TaAs (I4_1md, no. 109), (100)-oriented surface, 3.4 Å thick film
functional: HSEsol
E_vac − E_VBM: 5.18 eV

kesterite ZnAg2SiSe4, (100)-oriented surface, 15.0 Å thick film
functional: optB88-vdW
E_vac − E_VBM: 5.78 eV

GeSiO4 (P2/c, no. 13), (001)-oriented surface, 7.0 Å thick film
functional: RPBE
E_vac − E_VBM: 7.08 eV

Si2GeSn (P3m1, no. 156), (11-20)-oriented surface, 4.1 Å film with H-terminated surfaces
functional: PBEsol
E_vac − E_VBM: 5.47 eV

GaInS3 (R3c, no. 161), (11-20)-oriented surface, 9.5 Å thick film
functional: r2SCAN+D3(BJ)
E_vac − E_VBM: 6.78 eV

NbN (I41md), (110) surface, 5.1 Å film
functional: PBE
E_vac − E_VBM: 3.03 eV

YScN2, (11-20)-oriented film, roughly 8 Å in thickness, outermost Sc sites occupied by Al
functional: HSE06
E_vac − E_VBM: 3.98 eV

AgSbSeTe (P3m1, no. 156), (11-20)-oriented surface, 4.2 Å thick film
functional: HSE06@PBE
E_vac − E_VBM: 5.54 eV